At the DFT-PBEsol level, orthorhombic ordered MgS0.6Se0.2Te0.2 (#44) shows a cell volume per atom of 25.1 Å³/atom. At the DFT-PBE level, hexagonal InAl3C3 (#187) (-1.5% [1-100] uniaxial strain) shows a cell volume per atom of 13.7 Å³/atom. At the SevenNet-l3i5 (machine-learned potential) level, tetragonal LN (LiNbO3) (#127) shows a total energy with respect to the Pm-3m structure of -57.25 meV atom⁻¹. At the DFT-r2SCAN level, trigonal YScGaN3 (#156) (with the lattice vectors of YScInN3) (remark: without LO-TO splitting) shows a highest-frequency Γ mode without LO–TO splitting of 570 cm^-1. At the DFT-r2SCAN level, trigonal WRu3N4 (#164) (with the lattice vectors of WMo3N4) shows a near-Fermi-level density of states (DOS, window half-width ≈ 0.2 eV) of 0.879 states/eV per atom. At the GFN1-xTB (tight binding) level, orthorhombic ordered Mo0.25W0.75S2 (#44) shows a cell volume per atom of 17.2 Å³/atom. According to DFT-PBEsol, monoclinic ordered Sc0.125Ga0.125Al0.75N (#12) has a hole conductivity effective mass (directional harmonic mean) of 0.530 m_e. According to PBE+U, orthorhombic LiFeSiO4 (#62) has a calculated band gap on the k-point mesh, which may exceed the true gap (0 if below 0.1 eV) of 2.78 eV. At the DFT-PBE level, orthorhombic Na6Cl5Br (#65) (-1% (010) biaxial strain) shows a largest Na–ligand distance in the first coordination shell of 2.974 angstrom and an ε⊥ (normal to the (010) plane) of 0.499 %. According to PBE+U, CsMn3As5O19 (Cm) has a unit-cell parameter a of 9.495 angstrom, a lattice constant b of 14.71 angstrom, a unit-cell edge length c of 6.452 angstrom and a lattice angle β of the conventional cell of 103.3 deg. According to rSCAN, a two-dimensional structure of WSSe (biaxial strain ε∥ = +3%) has a strain-induced change in total energy of 27.16 meV atom⁻¹ and a mean normal membrane stress (tension positive) of 4.625 N/m. At the DFT-PBE level, orthorhombic LaMoSb3 (#57) (with the lattice vectors of LaCrSb3) shows a mean nearest-neighbour distance of 2.939 angstrom and a mean distance between the molybdenum site and the 8 closest atoms of 2.856 angstrom. According to vdW-DF-cx, C15 ZrV2 has a calculated band gap of 0.00 eV. As measured, it has a band gap of 0 eV (a metal, no gap). According to MACE-MPA-0 (machine-learned potential), orthorhombic NbSiO4 (#65) (remark: without LO-TO splitting) has a highest-frequency Γ mode without LO–TO splitting of 824 cm^-1. At the DFT-PBEsol level, trigonal NiIn2 (#164) (remark: doubtful: the cell is unstable against strain in DFT) shows an elastic stiffness constant C11 of 72.67 GPa, an elastic stiffness constant C12 of 82.55 GPa, an elastic stiffness constant C13 of 59.82 GPa, an elastic stiffness constant C33 of 151.8 GPa and an elastic stiffness constant C44 of -7.02 GPa. According to PBE+D3(BJ), trigonal VSnSe4 (#156) (-1% (0001) biaxial strain) has a net magnetic moment μ of 0.18 μ_B/atom.